Q: What does r²SCAN give for F on O's site in amorphous InGaZnO4 (cooled at 3 K/ps) (at an O site originally bonded to Ga at 1.85 Å, Zn at 2.03 Å, Zn at 2.07 Å, Zn at 2.09 Å) (remark: a learned potential made the glass; not checked against measurements; one site in one model)?
A: The incorporation energy of ½F₂ into the O vacancy (initial charge 0, final charge +1, Fermi energy at the CBM, negative if exothermic) is -5.06 eV and the incorporation energy of ½F₂ into the O vacancy (initial charge +2, final charge +1, Fermi energy at the CBM, negative if exothermic) is -4.38 eV.

Q: What does optB88-vdW//r²SCAN+rVV10 give for H2 adsorbed on methylated amorphous SiO2 (a model of SiOCH), with 2.8 Si-CH3 and 1.4 OH per nm², carrying the product of O-H* + Ru(cymene)(chd) → O-Ru(cymene)(chd·H)* (1.45 nm² cell) (remark: not checked against measurements; one patch of a glass that a learned potential made; the slab may have a lower form)?
A: The adsorption energy of the intact molecule, negative when bound is -0.11 eV.